formula  symmetry  case  functional  electron affinity χ [eV]
LaInO3  P21/m  (010) surface, 4.1 Å film  HSE06  2.2